Simulation summary

C13H6S12 (space group P-1, #2)
functional: r²SCAN+rVV10 shifted to the HSE06 gap
calculated absorption threshold measured from the band-gap energy: 0.32 eV
absorption threshold for vertical transitions at α = 10 μm⁻¹: 2.91 eV
α at 589 nm (direct transitions only): 1.2 per μm
theoretical maximum power conversion efficiency of a 0.5 μm thick solar cell from direct absorption: 16.1 %

MgPtZn3 (space group Cmcm)
functional: r2SCAN
product of resistivity and electron mean free path along the least favourable axis: 14.9 ×10⁻¹⁶ Ω m²

GeLaY (space group I4/mmm, #139)
functional: r2SCAN
imaginary part of the interband dielectric function at 3 eV: 11
imaginary part of the interband dielectric function at 5 eV: 11

Bi2Ga2Sr (space group P2/m, #10)
functional: r²SCAN+rVV10
mean atoms-in-molecules (AIM) basin volume for Sr: 21.8 Å^3
mean atoms-in-molecules (AIM) basin volume for Ga: 22.5 Å^3
mean atoms-in-molecules (AIM) basin volume for Bi: 44.0 Å^3

Pt3Bi4 (space group C2/m)
functional: r²SCAN+rVV10
intraband plasma frequency: 5.00 eV
root-mean-square Fermi velocity: 7.21 ×10⁵ m/s
resistivity–mean free path product (ρλ): 15.0 ×10⁻¹⁶ Ω m²
ħω_p,min: 3.96 eV
ωp,max: 5.67 eV
ρ × λ (best axis): 11.8 ×10⁻¹⁶ Ω m²

AlSiTi (space group Cmcm, #63)
functional: r2SCAN
lightness in the CIE L*a*b* color space: 76
a*: 0.00
b* coordinate in CIELAB colour space: 0.00
CIE 1976 a,b chroma: 1

CN4Zr5 (space group R-3m, #166)
functional: r2SCAN
spectral reflectance R(λ) at 450 nm: 24 %
spectral reflectance R(λ) at 550 nm: 74 %
spectral reflectance R(λ) at 633 nm: 91 %
spectral reflectance R(λ) at 650 nm: 91 %

NaCm(CO3)2 (space group Pmc21, #26)
functional: r2SCAN
V/N: 11.4 Å³ per atom